When orthorhombic Eu₅Sn₂As₆ in Pbam, No. 55 is calculated with r²SCAN+rVV10, the computed band gap is 0.0 eV.

We ran DFT-r2SCAN on tetragonal WRh₅Ga₄ in P4/mmm, No. 123 and found that its mean interband ε2 from 800 to 2500 nm is 35.